First-principles data

At the DFT-r2SCAN level, CoNiPt (space group P2/m, No. 10) shows a magnetization M of 1.1 μ_B/atom.
At the r2SCAN+rVV10 level, Ca₃CdSe₄ (space group Pm-3m, No. 221) shows a magnetization M of 0.0 μ_B/atom.
According to r2SCAN+rVV10, Er6PdCl10 (space group P-1) (remark: 4f moments left out) has a magnetization M of 0.0 μ_B/atom.
According to DFT-r2SCAN, Al4BiSb3 (space group I-42m) has a magnetization M of 0.0 μ_B/atom.
According to DFT-r2SCAN, Pb₂Cu₂S₂F₃ (space group P4/nmm, No. 129) (remark: the magnetic order is undecided) has a magnetization M of 0.1 μ_B/atom.
At the DFT-r2SCAN level, SrReO₄ (space group I4₁/a, No. 88) shows a magnetization M of 0.0 μ_B/atom.
According to revTPSS, tetragonal Fe2B (space group I4/mcm) has a magnetization M of 1.3 μ_B/atom. Experiment gives it a saturation moment per atom of 1.27 μB (0 K, absolute saturation).
At the r2SCAN+rVV10 level, Li2ZnSnS4 (space group Pmn21) shows a magnetization M of 0.0 μ_B/atom.
At the DFT-r2SCAN level, Ag2MgSn3Se2S6 (space group R-3m) shows a magnetization M of 0.0 μ_B/atom.
At the DFT-r2SCAN level, NaScPd₂ (space group Fm-3m, No. 225) shows a magnetization M of 0.0 μ_B/atom.
According to DFT-r2SCAN, Cd₃Ga₂S₆ (space group Fdd2, No. 43) has a magnetization M of 0.0 μ_B/atom.
According to r2SCAN+rVV10, CuInUS₃ (space group Cmcm, No. 63) (remark: the magnetic order is undecided) has a magnetization M of 0.3 μ_B/atom.